Calculations on Si2TeSe3 [Cm] with r²SCAN and r²SCAN+rVV10 yield a refractive index with the optical electric field at polar angle 63° from the z-axis and azimuthal angle 180° from the x-axis of 2.050, a refractive index with the optical electric field at polar angle 27° from the z-axis and azimuthal angle 0° from the x-axis of 2.236 and a refractive index n_b (E ∥ b) of 2.578.